We ran scalar-relativistic PBE0 on the O–Sb pair (neutral atoms, isolated) (b = 0 trajectory on the lowest electronic state found, as a function of relative translational energy) (remark: not checked against measurements) and found that its r_min(E = 1 eV) is 1.451 Å, its r_min(E = 3 eV) is 1.406 Å, its r_min(E = 10 eV) is 1.301 Å, its r_min(E = 30 eV) is 1.147 Å, its r_min(E = 100 eV) is 0.917 Å and its r_min(E = 300 eV) is 0.684 Å.